| crystal | system | theory | remark | result |
|---|---|---|---|---|
| polar orthorhombic (Pca21) ZrO2 with Sn on 6.25% of the cation sites | (001) film at 0% biaxial strain, one quasi-random Zr30Sn2O64 cell, single domain, axis 1 the long one and 3 along the polarization as counted from fluorite | r²SCAN+rVV10 | not checked against measurements | piezoelectric modulus d33,f of a laterally clamped film along the surface normal -5.67 pm/V |
| Al,Gd-codoped polar orthorhombic (Pca2_1) HfO2 with Al on 6.25% and Gd on 6.25% of the cation sites and compensating vacancies on 3.12% of the O sites | stress-free, one quasi-random Hf28Al2Gd2O62 cell, single domain, axis 1 the long one and 3 along the polarization as counted from fluorite | r²SCAN+rVV10 | not checked against measurements; the polar phase is strongly distorted; functionals disagree widely | effective thin-film piezoelectric constant d33,f, clamped in plane, along c -1.76 pm/V |
| vacancy-compensated Lu-doped Pca2₁ HfO2, Lu on 6.25% of cation sites and vacancies on 1.56% of O sites | (001) film at +2% biaxial strain, one quasi-random Hf30Lu2O63 cell, single domain, axis 1 the long one and 3 along the polarization as counted from fluorite | r²SCAN+rVV10 | not checked against measurements | piezoelectric modulus d33,f of a laterally clamped film along the surface normal -5.24 pm/V |